[r2SCAN] Rb2GdInO4 (space group P-3m1): size of the Gd NMR quadrupolar coupling CQ = 426 MHz, frequency of the uppermost Gd NQR line = 213 MHz, EFG Vzz (In) = 8.26 ×10²¹ V/m², asymmetry parameter η of the In EFG tensor = 0.00, size of the In NMR quadrupolar coupling CQ = 154 MHz, frequency of the uppermost In NQR line = 25.7 MHz
[r2SCAN] Ca₂Ir₃Ge (space group R3̄m): size of the Ge NMR quadrupolar coupling CQ = 24.5 MHz, frequency of the uppermost Ge NQR line = 4.09 MHz
[r2SCAN] Na₂LaAtO₆ (space group R3̄): size of the La NMR quadrupolar coupling CQ = 25.7 MHz, frequency of the uppermost La NQR line = 5.51 MHz, EFG Vzz (At) = -1.37 ×10²¹ V/m², asymmetry parameter η of the At EFG tensor = 0.00, EFG Vzz (O) = 14.3 ×10²¹ V/m², asymmetry parameter η of the O EFG tensor = 0.04
[r2SCAN] BaSrCa₂Rh (space group P4/mmm): size of the Sr NMR quadrupolar coupling CQ = 6.34 MHz, frequency of the uppermost Sr NQR line = 1.06 MHz, EFG Vzz (Ca) = -3.96 ×10²¹ V/m², asymmetry parameter η of the Ca EFG tensor = 0.07, size of the Ca NMR quadrupolar coupling CQ = 3.91 MHz, frequency of the uppermost Ca NQR line = 0.837 MHz